DFT results

Formula, Symmetry, Method, Result
LiBeSb, F-43m, DFT (r2SCAN), mean energy of the longitudinal polar phonons 41 meV
wurtz-stannite Li2CdGeO4, -, DFT (r2SCAN), mean energy of the longitudinal polar phonons 67 meV
MgZnSe2, I-42d, r2SCAN+rVV10, mean energy of the longitudinal polar phonons 36 meV; static permittivity behind the polarons 7.9
FrGeCl3, R3m, r2SCAN+rVV10, mean energy of the longitudinal polar phonons 24 meV; static permittivity behind the polarons 9.8
KGeBr3, R3c, r2SCAN+rVV10, mean energy of the longitudinal polar phonons 21 meV; static permittivity behind the polarons 11.3